{"formula": "ThCu4Au", "sg": "F-43m", "xc": "DFT (r2SCAN)", "surface energy of the most stable facet and termination [J m⁻²]": 1.45, "work function ϕ of the energetically favoured termination of the easiest-to-form crystal face [eV]": 2.78}
{"formula": "Na2CdGe2Se6", "sg": "Cc", "case": "oxygen at an interstitial site (O_i)", "xc": "r²SCAN+rVV10", "single-atom oxygen binding energy in the host [eV]": 0.92, "volume occupied by a single inserted O atom [Å3]": 4.0, "change in total cell magnetisation on addition of one oxygen atom [μB]": 0.00}
{"formula": "NbCuSi", "sg": "P4/nmm", "xc": "DFT (r2SCAN)", "calculated density [g/cm^3]": 7.33, "energy relative to competing phases [meV per atom]": -31, "cohesive energy (E_coh) [eV/atom]": 5.52, "density of states at the Fermi level [per eV per atom]": 0.15}
{"formula": "ZnMn2S4", "sg": "Fd-3m", "xc": "DFT (r2SCAN)", "cell volume per atom [Å3/atom]": 18.5}
{"formula": "Sc4Si2N", "sg": "Immm", "xc": "DFT (r2SCAN)", "calculated density [g/cm^3]": 3.43, "energy relative to competing phases [meV per atom]": 247, "cohesive energy (E_coh) [eV/atom]": 5.28, "density of states at the Fermi level [per eV per atom]": 0.29}
{"formula": "Ni5GaAl2", "sg": "Cmmm", "xc": "DFT (r2SCAN)", "calculated density [g/cm^3]": 7.61, "energy relative to competing phases [meV per atom]": -5, "cohesive energy (E_coh) [eV/atom]": 4.66, "density of states at the Fermi level [per eV per atom]": 0.48}
{"formula": "Fe47ZnGe16", "sg": "I4/mmm", "xc": "DFT (r2SCAN)", "cell volume per atom [Å3/atom]": 12.3}
{"formula": "K4ZrO4", "sg": "P-1", "xc": "r²SCAN+rVV10", "calculated bandgap [eV]": 3.44}